Computed values

Ru2GaAlGe (space group I41/amd), (001) surface, sites: 2; RPA, on RPBE's structures; E<sub>ads</sub>(H) from the RPA -0.33 eV; ΔE<sub>ads</sub> of CO at the RPA level -0.07 eV; E<sub>ads</sub>(H) − E<sub>ads</sub>(CO) (RPA) -0.26 eV
C<sub>2</sub>HfTi(10-14) surface (space group #166), sites: 1; RPA, on RPBE's structures; E<sub>ads</sub>(H) from the RPA -0.50 eV; E<sub>ads</sub>(Cl) from the RPA -0.75 eV; adsorption energy difference (H minus Cl) in the random phase approximation 0.25 eV
HfZrCN (space group P4/nmm), (001) surface, sites: 1; RPA, on RPBE's structures; E<sub>ads</sub>(H) from the RPA 0.28 eV
GaPt<sub>2</sub>Si<sub>3</sub>(0001) surface (space group #160), sites: 2; RPA, on RPBE's structures; E<sub>ads</sub>(H) from the RPA -0.11 eV; ΔE<sub>ads</sub> of CO at the RPA level 0.27 eV; E<sub>ads</sub>(H) − E<sub>ads</sub>(CO) (RPA) -0.38 eV
Ni<sub>3</sub>Pd<sub>4</sub>(31-1) surface (space group #12); RPA, on RPBE's structures; E<sub>ads</sub>(H) from the RPA -0.38 eV
niobium monoxide(100) surface (space group #221), sites: 1; RPA, on RPBE's structures; E<sub>ads</sub>(H) from the RPA -0.60 eV
NiPt2Si6 (space group P-3m1), (0001) surface, sites: 2; RPA, on RPBE's structures; E<sub>ads</sub>(H) from the RPA -0.33 eV; ΔE<sub>ads</sub> of CO at the RPA level 0.12 eV; E<sub>ads</sub>(H) − E<sub>ads</sub>(CO) (RPA) -0.45 eV
PtRu(0001) surface (space group #166), sites: 2; RPA, on RPBE's structures; E<sub>ads</sub>(H) from the RPA -0.09 eV; ΔE<sub>ads</sub> of CO at the RPA level -0.76 eV; E<sub>ads</sub>(H) − E<sub>ads</sub>(CO) (RPA) 0.68 eV
HfN<sub>4</sub>Zr<sub>3</sub>(100) surface (space group #221), sites: 1; RPA, on RPBE's structures; E<sub>ads</sub>(H) from the RPA -0.38 eV
BiTi<sub>2</sub>Zn(001) surface (space group #139), sites: 1; RPA, on RPBE's structures; E<sub>ads</sub>(H) from the RPA -0.76 eV; ΔE<sub>ads</sub> of OH at the RPA level -1.28 eV; E<sub>ads</sub>(H) − E<sub>ads</sub>(OH) (RPA) 0.53 eV
Ni2Pt2As5 (space group P-6m2), (0001) surface, sites: 1; RPA, on RPBE's structures; E<sub>ads</sub>(H) from the RPA -0.13 eV
Pd<sub>3</sub>TaTe(001) surface (space group #38), sites: 1; RPA, on RPBE's structures; E<sub>ads</sub>(H) from the RPA -0.14 eV